bare α-Al2O3 (0001) substrate, C atom (bonded to 3 H and C; C-C 1.52 Å; one of 3 alike) of intact adsorbed W(NtBu)2(NMe2)2, coverage 0.73 per nm²
functional: r²SCAN on r²SCAN+rVV10 geometries
Bader charge of C (ground state): 0.04 e
Bader charge of C (with the core hole, counting its charge): -1.10 e
adsorbate's gain of Bader electrons with the core hole (which overstates the charge transfer): 0.15
range of the initial-state C 1s shifts over the like atoms (highest less lowest): 0.38 eV

Ir(111) slab with a p(2×2) array of O adatoms in threefold fcc positions (¼ monolayer), C atom (bonded to 3 H and N; one of 3 alike) of intact adsorbed NMe3, coverage 0.98 per nm²
functional: r²SCAN on r²SCAN+rVV10 geometries
Bader charge of C (ground state): 0.27 e
Bader charge of C (with the core hole, counting its charge): -0.82 e
adsorbate's gain of Bader electrons with the core hole (which overstates the charge transfer): 0.33

pristine p(2×2)-reconstructed Si(100) with buckled dimers, C atom (bonded to 2 H, C and S) of intact adsorbed EtSH, coverage 0.85 per nm²
functional: r²SCAN on r²SCAN+rVV10 geometries
remark: at best metastable, as a reacted form is lower; less sure, as electrons probably drifted into a level that the hole pulls down
Bader charge of C (with the core hole, counting its charge): -1.10 e
adsorbate's gain of Bader electrons with the core hole (which overstates the charge transfer): 0.34

amorphous SiO2 with 4.1 OH per nm², C atom (in a molecule with no bond to the surface; bonded to 2 H, C and Ga; one of 3 alike) of intact adsorbed GaEt3, coverage 0.69 per nm²
functional: r²SCAN on r²SCAN+rVV10 geometries
remark: one small patch, and a learned potential made the glass; the surface is metastable, as it has a lower form
Bader charge of C (ground state): -0.36 e
Bader charge of C (with the core hole, counting its charge): -1.15 e
adsorbate's gain of Bader electrons with the core hole (which overstates the charge transfer): 0.07
range of the initial-state C 1s shifts over the like atoms (highest less lowest): 0.30 eV

bare Mo(110), C atom (in C8H10O2Ru; bonded to O and Ru, and to 3 Mo of the surface; one of 2 alike) of the adsorbed product of the step Ru(dmbd)(CO)3 → Ru(dmbd)(CO)2* + CO* (dmbd = 2,3-dimethylbutadiene), coverage 0.89 per nm²
functional: r²SCAN on r²SCAN+rVV10 geometries
remark: the product may have lower forms
Bader charge of C (ground state): -0.08 e
Bader charge of C (with the core hole, counting its charge): -0.63 e
adsorbate's gain of Bader electrons with the core hole (which overstates the charge transfer): 1.06
range of the initial-state C 1s shifts over the like atoms (highest less lowest): 0.16 eV

RuSi in Pm-3m, C trapped at a vacancy of Ru, C next to 2 Si and 3 Ru
functional: r2SCAN
Bader charge of C: -1.96 e
Bader volume of C: 11.5 Å³

bare RuAl(110), C atom (bonded to 2 H and 2 C; one of 2 alike) of intact adsorbed tricarbonyl(1,3-cyclohexadiene)ruthenium, coverage 1.00 per nm²
functional: r²SCAN on r²SCAN+rVV10 geometries
Bader charge of C (ground state): 0.02 e

gaseous hexafluorobutadiene (C4F6), C atom (bonded to 2 C and F; one of 2 alike), isolated molecule
functional: r²SCAN on r²SCAN+rVV10 geometries
Bader charge of C (ground state): 0.75 e
Bader charge of C (with the core hole, counting its charge): -0.53 e

bare Ru(0001), C atom (bonded to 3 H and N; one of 8 alike) of intact adsorbed Mo(NMe2)4, coverage 0.99 per nm²
functional: r²SCAN on r²SCAN+rVV10 geometries
Bader charge of C (ground state): 0.29 e
Bader charge of C (with the core hole, counting its charge): -0.81 e
adsorbate's gain of Bader electrons with the core hole (which overstates the charge transfer): 0.67
range of the initial-state C 1s shifts over the like atoms (highest less lowest): 0.74 eV

gaseous trimethylbismuth (BiMe3), C atom (bonded to 3 H and Bi; one of 3 alike), isolated molecule
functional: r²SCAN on r²SCAN+rVV10 geometries
Bader charge of C (ground state): -0.23 e
Bader charge of C (with the core hole, counting its charge): -1.17 e

hydrogen-passivated Si0.5Ge0.5(100)-2×1 surface (one H on each dimer atom), C atom (in C3H7O2; bonded to H, 2 O and C) of reacted EtCOOH (turned into C3H7O2 (with H from the slab, on Si)), coverage 0.82 per nm²
functional: r²SCAN on r²SCAN+rVV10 geometries
remark: one random arrangement of the alloy; other products may be lower
Bader charge of C (ground state): 1.08 e
Bader charge of C (with the core hole, counting its charge): -0.05 e
adsorbate's gain of Bader electrons with the core hole (which overstates the charge transfer): 0.17

bare AlN(10-10), C atom (bonded to 3 H and C) of intact adsorbed EtSH, coverage 1.08 per nm²
functional: r²SCAN on r²SCAN+rVV10 geometries
remark: at best metastable, as a reacted form is lower
Bader charge of C (ground state): 0.01 e
Bader charge of C (with the core hole, counting its charge): -1.11 e
adsorbate's gain of Bader electrons with the core hole (which overstates the charge transfer): 0.13

4H-SiC in P63mc, vacancy of C next to interstitial H, 4H polytype, charge +1, on the C site with 4 Si at 1.89 Å, atom: C with 4 Si at 1.88 to 1.91 Å, 3.0 Å from the defect
functional: r2SCAN
Bader charge of C (ground state): -2.68 e
change in the Bader charge of C (from the perfect crystal): 0.05 e

hydroxylated monoclinic HfO2(-111), with 2.3 terminal OH and 2.3 bridging OH per nm², C atom (in C3H5O2; bonded to 2 H and 2 C) of reacted EtCOOH (split into C3H5O2 (on Hf) and H (on O)), coverage 0.76 per nm²
functional: r²SCAN on r²SCAN+rVV10 geometries
remark: other products may be lower
Bader charge of C (ground state): 0.03 e
Bader charge of C (with the core hole, counting its charge): -1.07 e
adsorbate's gain of Bader electrons with the core hole (which overstates the charge transfer): 0.13

gaseous octamethylcyclotetrasiloxane (OMCTS), C atom (bonded to 3 H and Si; one of 8 alike), isolated molecule
functional: r²SCAN on r²SCAN+rVV10 geometries
Bader charge of C (ground state): -0.78 e
Bader charge of C (with the core hole, counting its charge): -1.41 e

OH-terminated anatase TiO2(001) (4.7 terminal OH nm⁻²), C atom (in C2F3O2; bonded to 3 F and C) of the adsorbed product of the step OH* + CF3COOH → O2CCF3* + H2O, coverage 0.78 per nm²
functional: r²SCAN on r²SCAN+rVV10 geometries
remark: the real surface's full reconstruction is left out; the product may have lower forms
Bader charge of C (ground state): 1.90 e
Bader charge of C (with the core hole, counting its charge): 0.93 e
adsorbate's gain of Bader electrons with the core hole (which overstates the charge transfer): 0.16

gaseous 1-methoxy-2-methyl-2-propanol (Hmmp), C atom (bonded to 3 H and O), isolated molecule
functional: r²SCAN on r²SCAN+rVV10 geometries
Bader charge of C (ground state): 0.53 e
Bader charge of C (with the core hole, counting its charge): -0.59 e

clean CoSi2(111) with the surface stacking sequence Si/Co/Si, C atom (bonded to 3 H and Pt; 6.3 Å above the adsorbate-free surface's top heavy atom) of intact adsorbed Pt(MeCp)Me3, coverage 0.91 per nm²
functional: r²SCAN on r²SCAN+rVV10 geometries
Bader charge of C (ground state): -0.04 e

bare β-Si3N4(0001), C atom (bonded to H and 2 C, and to N of the surface) of intact adsorbed pyridine, coverage 0.67 per nm²
functional: r²SCAN on r²SCAN+rVV10 geometries
remark: the surface is metastable, as it has a lower form
Bader charge of C (ground state): 0.34 e
Bader charge of C (with the core hole, counting its charge): -0.65 e
adsorbate's gain of Bader electrons with the core hole (which overstates the charge transfer): 0.78

bare TiN(100), C atom (bonded to O and Mo, and to Ti of the surface) of intact adsorbed Mo(CO)6, coverage 0.86 per nm²
functional: r²SCAN on r²SCAN+rVV10 geometries
Bader charge of C (ground state): 0.41 e
Bader charge of C (with the core hole, counting its charge): -0.29 e
adsorbate's gain of Bader electrons with the core hole (which overstates the charge transfer): 1.09

gaseous trifluoroacetylacetone (enol) (Htfac), C atom (bonded to O and 2 C; C-O 1.31 Å, C-C 1.38 to 1.48 Å), isolated molecule
functional: r²SCAN on r²SCAN+rVV10 geometries
Bader charge of C (ground state): 0.61 e
Bader charge of C (with the core hole, counting its charge): -0.45 e

pristine Cu(111), C atom (bonded to O and 2 C, and to Cu of the surface; C-O 1.44 Å, C-C 1.47 to 1.52 Å, C-surface Cu 2.05 Å) of intact adsorbed hexafluoroacetylacetone (enol), coverage 1.14 per nm²
functional: r²SCAN on r²SCAN+rVV10 geometries
Bader charge of C (ground state): 0.38 e
Bader charge of C (with the core hole, counting its charge): -0.52 e
adsorbate's gain of Bader electrons with the core hole (which overstates the charge transfer): 0.75

pristine C54 TiSi2(001), C atom (bonded to O and Co, and to Si and Ti of the surface) of intact adsorbed CoCp(CO)2, coverage 0.64 per nm²
functional: r²SCAN on r²SCAN+rVV10 geometries
remark: the thin slab distorts; the surface is metastable, as it has a lower form; at best metastable, as a reacted form is lower; a bond of the surface opens
Bader charge of C (ground state): 0.14 e
Bader charge of C (with the core hole, counting its charge): -0.48 e
adsorbate's gain of Bader electrons with the core hole (which overstates the charge transfer): 1.04

bare amorphous InGaZnO4, C atom (bonded to 2 H, O and C; C-O 1.46 Å, C-C 1.51 Å) of intact adsorbed Si(OEt)4, coverage 0.86 per nm²
functional: r²SCAN on r²SCAN+rVV10 geometries
remark: one small patch, and a learned potential made the glass; at best metastable, as a reacted form is lower
Bader charge of C (ground state): 0.46 e
Bader charge of C (with the core hole, counting its charge): -0.61 e
adsorbate's gain of Bader electrons with the core hole (which overstates the charge transfer): 0.13

Ni in Fm-3m, C_i migration, ferromagnetic, at the highest saddle for diffusion in three dimensions, C next to 4 Ni
functional: RPBE
Bader charge of C: -0.54 e
Bader volume of C: 7.7 Å³
magnetic moment of C: 0.03 μB
change in total magnetic moment from the perfect crystal: -3.0 μB

gaseous tris(tert-butyl)gallium (Ga(tBu)3), C atom (bonded to 3 H and C; one of 9 alike), isolated molecule
functional: r²SCAN on r²SCAN+rVV10 geometries
Bader charge of C (ground state): 0.03 e
Bader charge of C (with the core hole, counting its charge): -1.08 e
range of the initial-state C 1s shifts over the like atoms (highest less lowest): 0.18 eV

hydroxylated w-ZnO(0001) with a bridging OH coverage of 5.6 nm⁻², C atom (in C3H9Si; bonded to 3 H and Si; one of 3 alike) of the adsorbed product of the step O-H* + SiMe3(NMe2) → O-SiMe3* + HNMe2, coverage 0.92 per nm²
functional: r²SCAN on r²SCAN+rVV10 geometries
remark: the slab has an unscreened polarization field; the product may have lower forms
Bader charge of C (ground state): -0.76 e
Bader charge of C (with the core hole, counting its charge): -1.38 e
adsorbate's gain of Bader electrons with the core hole (which overstates the charge transfer): 0.12
range of the initial-state C 1s shifts over the like atoms (highest less lowest): 0.05 eV

bare (010) surface of NiSi (space group Pnma, b < a and b < c), C atom (bonded to 2 C and O, and to Si of the surface) of intact adsorbed acetylacetone (enol), coverage 0.89 per nm²
functional: r²SCAN on r²SCAN+rVV10 geometries
remark: the thin slab distorts; the surface is metastable, as it has a lower form
Bader charge of C (ground state): -0.15 e
Bader charge of C (with the core hole, counting its charge): -0.84 e
adsorbate's gain of Bader electrons with the core hole (which overstates the charge transfer): 0.62

pristine Rh(111), C atom (bonded to 3 H and C; 3.4 Å above the adsorbate-free surface's top heavy atom; one of 3 alike) of intact adsorbed Si(OEt)4, coverage 1.01 per nm²
functional: r²SCAN on r²SCAN+rVV10 geometries
remark: the hole is probably overscreened in this small cell
Bader charge of C (with the core hole, counting its charge): -1.10 e
adsorbate's gain of Bader electrons with the core hole (which overstates the charge transfer): 0.40